Simulation summary

Crystal	Space group	Case	Functional	Remark	Result
m-hafnium dioxide	-	nearest-neighbor Nb_Hf–Sr_Hf pair, charge 0, spin 1/2, about C1 symmetry, nucleus: Sr with 7 O at 2.33 to 2.47 Å, part of the defect, 2.37 Å from the atom with the most spin	DD-PBE0 on HSE06 geometries	this charge is never the stable one; the sign means little, as η is near 1	⁸⁷Sr QCC (eQV_zz/h) 67.5 MHz
tetragonal strontium titanium oxide	I4/mcm, tetragonal	Ru_Ti defect, charge +1, spin 3/2, about C1 symmetry, nucleus: Sr with 12 O at 2.66 to 2.85 Å, 3.4 Å from the atom with the most spin, mean of 3 alike	DD-PBE0 on HSE06 geometries	some of the distortion may be the host's own	⁸⁷Sr QCC (eQV_zz/h) 4.65 MHz; N↑ − N↓ in the atom's Voronoi cell 0.002 electrons